Simulation summary

According to GGA-PBEsol, Co substituting for Fe in Ru4FeAl3 (space group P4/mmm) (1 in 4) has a unit-cell parameter a of 4.171 Å, a c lattice constant of 5.936 Å, a mean distance between the dopant and its 8 nearest neighbours of 2.543 Å and a lattice volume change on a per-atom basis of -0.273 %.

At the r²SCAN level, ZnMg<sub>3</sub>O<sub>4</sub> (space group C2/m, No. 12) shows a unit-cell parameter a of 17.95 Å, a b of 3.480 Å and a c lattice constant of 6.013 Å.